[ωB97X-D3(BJ)] gaseous ZrPh(OMe)3⁻, doublet, anion of: trimethoxo(phenyl)zirconium (remark: the ion is at best metastable): Hirshfeld atomic charge of Zr = 0.55 e, Hirshfeld charge on the phenyl ligand = -0.49 e, partial charge on each coordinated methoxy group in the Hirshfeld scheme = -0.35 e, Hirshfeld ρ_s(Zr) = 0.79, Hirshfeld spin density on the phenyl group = 0.08, Hirshfeld spin population on each methoxy ligand = 0.04
[ωB97X-D3(BJ)] gaseous Zr(NMe2)3(O2CH)⁺, doublet, cation of: tris(dimethylamido)(formato)zirconium: Hirshfeld atomic charge of Zr = 0.73 e, lowest charge on any dimethylamino ligand from Hirshfeld population analysis = 0.03 e, max q_Hirshfeld(NMe2 ligand) = 0.36 e, formato ligand Hirshfeld charge = -0.15 e, Hirshfeld ρ_s(Zr) = -0.01, Hirshfeld spin population per dimethylamido ligand (lowest value) = 0.04